Computed values

RuCo2Si6 (P-3m1), -1% biaxial strain in the (11-20) plane
functional: GGA-PBEsol
remark: doubtful
energy relative to the unstrained structure: 2.219 meV/atom

Mo2 S3 Se1 (P2_1/m), (001)-plane biaxial strain: -2.4%
functional: PET-OMat-S+D3(BJ) (machine-learned potential)
energy relative to the unstrained structure: 16.33 meV/atom
⟨σ_∥⟩ (tension positive): -6.241 GPa